Mo1 Se12 Ti3 W2 (#189) by r2SCAN+rVV10 => enthalpy of formation -0.90 eV atom⁻¹